Simulation summary

When an O atom (bonded to 2 Si at 1.63 to 1.65 Å with an angle of 123°; 3.4 Å from the defect's centre; 0.3 Å into the amorphous SiO2 from the interface) at interstitial H (charge 0; spin moment 1 μB; 0.1 Å into the 4H-SiC from the interface) in a stack of SiO2/4H-SiC(1-100) stack is calculated with HSE06 ΔSCF (remark: atoms' shifts narrowly missed their lab check; one small model of the interface; the mean of any spin-split line), the O 1s chemical shift relative to the same atom in the absence of the defect is -0.02 eV.
We ran harmonic transition-state theory on r2SCAN+rVV10//rev-vdW-DF2 on the surface reaction MoOBr(a) → MoBr(a) + O(a) on the Si termination of hexagonal MoSi2(10-11) (remark: the same calculation in rev-vdW-DF2 missed its lab check on barriers) and found that its 200 °C forward rate constant, log10(k/s⁻¹) is 9.8, its 300 °C forward rate constant, log10(k/s⁻¹) is 10.4, its 400 °C forward rate constant, log10(k/s⁻¹) is 10.8 and its log10(k_rev/s⁻¹) at 300 °C, per site at unit coverages is 8.6.
We ran r2SCAN on polar orthorhombic (Pca2_1) Hf0.5Zr0.5O2, La on 6.25% of cation sites, Ce on 3.12% of cation sites, compensating O vacancies on 1.56% of O sites (cell relaxed to zero stress, single Zr15Hf14La2CeO63 SQS, all units switched together through Pbcm, oxygen penetrating the cation planes) (remark: not checked against measurements) and found that its ferroelectric switching barrier is 147.8 meV per formula unit, its energy of the switched state referenced to the as-built state, dopants staying on the same sites is 0.1 meV per formula unit and its spontaneous polarization P_s (half the switched charge along c) is 69.6 μC cm⁻².
We ran spin-polarized r2SCAN+rVV10 on geometries relaxed without spin on a shorted FeCAP made of (001)-oriented Pca21 Hf0.5Zr0.5O2 and (111)-oriented, titanium-terminated TiN electrodes (8 cation planes thick, ordered alloy, rock-salt TiN strained to fit the film, abrupt single-domain model, polarization counted from cubic fluorite, with 1/2 O removed and 1/2 F added for each outermost cation at its top interface, polarized away from the top interface) (remark: the same calculation in HSE06 missed its lab check; the film became distorted at an interface) and found that its electron injection barrier at the electrode from which the polarization points away is 0.93 eV, its electron SBH at the interface on the head side of the polarization vector is 0.40 eV, its hole injection barrier at the electrode from which the polarization points away is 3.65 eV and its hole Schottky barrier height with polarization pointing toward the interface is 4.18 eV.
We ran HSE06 on ZnO (wurtzite), Co content 4.17% of cation sites (fully relaxed, single Zn46Co2O48 SQS, single domain) (remark: the same calculation in r2SCAN+rVV10 missed its lab check) and found that its d33 piezoelectric coefficient is 9.9 pm/V, its d31 piezoelectric coefficient is -4.8 pm/V, its d15 piezoelectric coefficient is -10.1 pm/V and its clamped-film piezoelectric coefficient d33,f along c is 5.27 pm/V.
We ran B2GP-PLYP-D3(BJ)//ωB97X-D3(BJ) on the gas-phase dissociative ionization e⁻ + V(NtBu)Br3 → V(NtBu)Br2 + Br⁺ + 2 e⁻ (remark: not checked against measurements; the double hybrid and the other functionals disagree; spin-contaminated) and found that its thermochemical reaction threshold ΔE(0 K) is 16.04 eV.
We ran HSE06 on r2SCAN+rVV10 geometries on layered hexagonal phase of ZnO with lanthanum on 8.33% of the cation sites and a compensating cation-vacancy concentration of 4.17% of those sites, constrained to stay flat (unstressed, disorder represented by a single Zn42La4O48 quasirandom cell) (remark: this method missed its lab check) and found that its computed band gap (counting any defect levels) is 2.59 eV.
When the lithium-magnesium pair (Li(Ga)–Mg(Ga)) in alpha-gallium nitride (spin-polarized, total moment 2 μB at charge state +1 and 1 μB at charge state 0) is calculated with r2SCAN + one-dimensional multiphonon theory with HSE06 coupling (remark: the same atoms are lower as another defect; the spin is unsure; from an extrapolated curve; other routes probably dominate; such values missed their lab check badly, and real capture can be far faster), the hole capture cross section by direct multiphonon emission at room temperature for the defect in charge state 0 is 1.4e-19 cm².